Calculated properties

According to r²SCAN+U, Ca2ScCrO6 (P2_1/c) has an electron mass (along b) of 0.83 m_e, an electron mass (at 4° from a) of 0.99 m_e and an electron mass (at 4° from the normal to the ab plane) of 2.3 m_e.
According to r²SCAN+rVV10, C10H10N4O (Cc) has an electron mass (at 2° from [101]) of 15 m_e.
According to r²SCAN+rVV10, BaMgSiSe4 (P21/m) has an electron mass (at 14° from the normal to the ab plane) of 0.38 m_e, an electron mass (along b) of 0.50 m_e and an electron mass (at 14° from a) of 1.2 m_e.
According to r²SCAN+rVV10, NH4Au(SCN)2 (C2/c) has an electron mass (along c) of 0.41 m_e, an electron mass (along b) of 3.4 m_e and an electron mass (normal to the bc plane) of 17 m_e.
At the r²SCAN+rVV10 level, Sr3PdAs2 (Pnma) shows an electron mass (along b) of 0.30 m_e, an electron mass (along c) of 0.46 m_e and an electron mass (along a) of 0.80 m_e.
At the r²SCAN level, TlIr(PO4)2 (C2/m) shows an electron mass (along a) of 2.0 m_e, an electron mass (along b) of 4.5 m_e and an electron mass (normal to the ab plane) of 30 m_e.
According to r²SCAN+rVV10, C10H8Cl2O3 (Cc) has an electron mass (along b) of 2.9 m_e and an electron mass (along c) of 13 m_e.
According to r²SCAN, K6H2ClF3 (C2/m) has an electron mass (along b) of 0.73 m_e, an electron mass (at 11° from the normal to the ab plane) of 0.85 m_e and an electron mass (at 11° from a) of 1.3 m_e.
At the r²SCAN+rVV10 level, MgHg3Te4 (I-42m) shows an electron mass (in the ab plane) of 0.050 m_e and an electron mass (along c) of 0.054 m_e.
According to r²SCAN+rVV10, C11H9N3 (P-1) has an electron mass (at 22° from [1−11]) of 3.9 m_e, an electron mass (at 18° from [10−1]) of 7.9 m_e and an electron mass (at 9° from b) of 26 m_e.
At the r²SCAN level, perite (PbBiO2Cl) shows an electron mass (along c) of 0.28 m_e, an electron mass (along a) of 0.29 m_e and an electron mass (along b) of 0.64 m_e.
According to r²SCAN, Li4Ce3YSe8 (R-3m) has an electron mass (in the ab plane) of 0.91 m_e and an electron mass (along c) of 0.83 m_e.